Calculated properties

## tetragonal MgRbSb [P4/nmm], at 1.5 GPa
PBEsol results
remark: doubtful
static dielectric constant: 11

## orthorhombic lanthanum lutetium oxide
r²SCAN results
volume: 15 A^3/atom